Calculated properties

NiPdSi2 (space group P21) | PET-OMat-S (machine-learned potential) | volume: 13 Å³ per atom